Calculated properties

AgMg2BO4 in I-42m by AFQMC -> E_coh 5.176 eV/atom
rock-salt InSe in Fm-3m, +1% uniaxial strain along [001] by r2SCAN meta-GGA -> density of states N(E) averaged over approximately EF ± 0.2 eV 0.472 states/eV per atom, mean carrier speed at the Fermi energy 8.580 10⁵ m/s, total energy per atom referenced to zero strain 0.002 meV per atom, uniaxial stress (+ tensile, − compressive) 0.194 GPa
Ni2Pt2Al in C2/m by r2SCAN meta-GGA -> formation energy per atom -0.46 eV/atom
PbHg4Se5 in I-4m2 by DFT (PBEsol) -> formation energy per atom -0.20 eV/atom